{"formula": "ordered Hf0.5Zr0.5O2", "sg": "No. 7", "case": "silicon-strontium pair (Si_Hf–Sr_Hf), polar orthorhombic phase, Hf and Zr in alternate (001) planes, charge -1, spin 1/2, about C1 symmetry, nucleus: O with 1 Si at 1.68 Å, 1 Zr at 2.25 Å and 1 Sr at 2.62 Å, 2.07 Å from the atom with the most spin", "xc": "r2SCAN on HSE06 geometries", "remark": "this charge is never the stable one", "quadrupole coupling eQVzz/h of ¹⁷O [MHz]": 6.40, "net spin on the atom (in its Voronoi cell) [electrons]": 0.348}